Crystal, Symmetry, Case, Theory, Remark, Result
KLaCd2Te2S2, P-3m1, "bands: hse06, direction: fastest, kelvin: 300, field: 100, length: 50", ensemble Monte Carlo (on r2SCAN's valleys corrected by HSE06), still rising where the simulation ends, "electron v_d,max 0.82 10⁷ cm/s"
InGaSe3, Cc, "bands: hse06, direction: fastest, kelvin: 300, field: 100, length: 50, alpha: 0.43", "ensemble Monte Carlo (on r2SCAN's valleys corrected by HSE06, with an input set by hand)", with an input chosen by hand, "electron v_d,max 1.39 10⁷ cm/s; field E at which electron v_d reaches 90% of v_max 19 kV/cm; field E_p at the maximum of the electron velocity-field characteristic 25 kV/cm; percentage fall in electron velocity from its maximum on doubling the field 28 %; electron drift velocity at 100 kV/cm 0.79 10⁷ cm/s; average carrier energy for electrons under a 100 kV/cm applied field 0.694 eV"
chalcopyrite AgInSe2, I-42d, "bands: hse06, direction: fastest, kelvin: 300, field: 20, length: 50, screening: 0.05", "ensemble Monte Carlo (on r2SCAN's valleys corrected by HSE06, with an input set by hand)", with an input chosen by hand, "electron v_d,max 2.02 10⁷ cm/s; field E at which electron v_d reaches 90% of v_max 14 kV/cm; electron drift velocity at 20 kV/cm 2.02 10⁷ cm/s; average carrier energy for electrons under a 20 kV/cm applied field 0.433 eV; mean electron velocity over the first 50 nm of travel (E = 20 kV/cm) 1.59 10⁷ cm/s; Monte Carlo electron mobility along the field 1600 cm2/V·s"
MgInAlS4, Imma, "bands: hse06, direction: fastest, kelvin: 300, field: 100, length: 50", ensemble Monte Carlo (on r2SCAN's valleys corrected by HSE06), -, "electron v_d,max 1.52 10⁷ cm/s; field E at which electron v_d reaches 90% of v_max 140 kV/cm; field E_p at the maximum of the electron velocity-field characteristic 210 kV/cm; percentage fall in electron velocity from its maximum on doubling the field 24 %; electron drift velocity at 100 kV/cm 1.12 10⁷ cm/s; average carrier energy for electrons under a 100 kV/cm applied field 0.072 eV"
GeO, P212121, -, ensemble Monte Carlo (on r2SCAN's valleys corrected by HSE06), -, "electron v_d,max 1.71 10⁷ cm/s; field E at which electron v_d reaches 90% of v_max 220 kV/cm; Monte Carlo electron mobility along the field 200 cm2/V·s; average carrier energy for electrons under a 300 kV/cm applied field 0.159 eV; mean electron velocity over the first 50 nm of travel (E = 300 kV/cm) 1.69 10⁷ cm/s; electron drift velocity at 300 kV/cm 1.68 10⁷ cm/s"
Li3CdGeP3, Cc, "bands: hse06, direction: fastest, kelvin: 300, field: 100, length: 50", ensemble Monte Carlo (on r2SCAN's valleys corrected by HSE06), with couplings borrowed from higher states, "electron v_d,max 0.90 10⁷ cm/s; field E at which electron v_d reaches 90% of v_max 84 kV/cm; percentage fall in electron velocity from its maximum on doubling the field 9 %; electron drift velocity at 100 kV/cm 0.85 10⁷ cm/s; average carrier energy for electrons under a 100 kV/cm applied field 0.086 eV; mean electron velocity over the first 50 nm of travel (E = 100 kV/cm) 0.84 10⁷ cm/s"
LaCuOS, P4/nmm, "bands: hse06, direction: fastest, kelvin: 300, field: 100, length: 50", ensemble Monte Carlo (on r2SCAN's valleys corrected by HSE06), -, "electron v_d,max 1.11 10⁷ cm/s; field E at which electron v_d reaches 90% of v_max 210 kV/cm; field E_p at the maximum of the electron velocity-field characteristic 300 kV/cm; percentage fall in electron velocity from its maximum on doubling the field 30 %; electron drift velocity at 100 kV/cm 0.57 10⁷ cm/s; average carrier energy for electrons under a 100 kV/cm applied field 0.048 eV"
CuCd3AlTe5, P1, "bands: hse06, direction: fastest, kelvin: 300, field: 100, length: 50", ensemble Monte Carlo (on r2SCAN's valleys corrected by HSE06), -, "electron v_d,max 1.41 10⁷ cm/s; field E at which electron v_d reaches 90% of v_max 9.9 kV/cm; field E_p at the maximum of the electron velocity-field characteristic 13 kV/cm; percentage fall in electron velocity from its maximum on doubling the field 32 %; electron drift velocity at 100 kV/cm 0.50 10⁷ cm/s; average carrier energy for electrons under a 100 kV/cm applied field 0.862 eV"